Crystal & Space group & measured & Functional & Result \\
\hline
V2SeBr2 & P-3m1, No. 164 & - & r2SCAN+rVV10 & density 5.02 g/cm3; cohesive energy 4.25 eV/atom \\
TlLaOSe & C2/m, No. 12 & - & r²SCAN & density 7.12 g/cm3; formation energy with respect to competing phases 100 meV/atom; cohesive energy 5.04 eV/atom \\
K2PdH4 & I4/mmm, No. 139 & - & r²SCAN & density 2.42 g/cm3; formation energy with respect to competing phases -42 meV/atom; cohesive energy 2.52 eV/atom \\
KNa2Sb & Fm-3m & - & PBEsol's harmonic phonons, and in part a learned potential's expansion of a structure that it relaxed and DFT didn't & zero-point renormalization of the band gap -78 meV; band gap renormalization at 300 K relative to the static lattice -244 meV; slope of E_g(T) at T ≈ 300 K -0.688 meV/K \\
Rb2MnOF4 & P4/mmm, No. 123 & - & r2SCAN+U & maximum atomic magnetic moment μ_max 2.38 Bohr magnetons; volume magnetization μ_0M 0.00 T; energy advantage of parallel spin alignment over the best alternative arrangement -108 meV per magnetic atom \\
KNaTl2S4 & P4/mcc, No. 124 & - & HSE & theoretical minimum direct band gap 2.29 eV \\
Nb2Bi & I4/mmm & - & r²SCAN & ΔE_f 0.05 eV/atom \\
BaMgSn2S6 & P1, No. 1 & - & r2SCAN+rVV10 & density 3.78 g/cm3; formation energy with respect to competing phases 83 meV/atom; cohesive energy 4.04 eV/atom \\
Li2HgSn & P4/nmm & - & r²SCAN & total magnetic moment per atom 0.00 μ_B/atom \\
Cs2CdIBr3 & Cc, No. 9 & - & HSE & theoretical minimum direct band gap 4.48 eV \\
KAlS2 & C2/c, No. 15 & - & GGA-PBE & theoretical energy band gap 3.37 eV \\
LaNi3Cu2Ge3 & Cmcm, No. 63 & - & r²SCAN & formation energy with respect to competing phases 39 meV/atom; cohesive energy 4.56 eV/atom; total DOS at the Fermi energy 0.59 per eV per atom \\
TiMnCoGe & P4_2/mmc, No. 131 & - & r²SCAN & ΔE_f -0.34 eV/atom \\
Th3SbO6 & R3m & - & HSE & theoretical energy band gap 1.49 eV \\
Na4NiTaO6 & C2 & - & r2SCAN+U & density 5.30 g/cm3; formation energy with respect to competing phases 51 meV/atom \\
LaCu4Zn & P-6m2, No. 187 & - & r²SCAN & density 7.92 g/cm3; cohesive energy 3.67 eV/atom; total DOS at the Fermi energy 0.637 per eV per atom \\
Ca2LuRuO6 & P1, No. 1 & - & r²SCAN & cell volume per atom 12.4 A^3/atom \\
Yb3Tl & Pm-3m, No. 221 & - & r²SCAN & bulk modulus B_0 34 GPa \\
FeCoGa & P6_3/mmc, No. 194 & - & GGA-PBE & total magnetic moment per atom 1.10 μ_B/atom \\
NaNO2 & Imm2 & optical gap 3.14 eV (293 K) & HSE & theoretical minimum direct band gap 4.55 eV \\
Hf3TaC4 & Pm-3m & - & r²SCAN & cell volume per atom 12.1 A^3/atom \\
Mn7In2O10 & R3m, No. 160 & - & r2SCAN+U & ΔE_f -1.91 eV/atom \\
BaLu2Se4 & Cmcm, No. 63 & - & r²SCAN & theoretical minimum direct band gap 1.69 eV \\
La2O2(SeO3) & Cmc2_1, No. 36 & - & r²SCAN & cell volume per atom 16.1 A^3/atom \\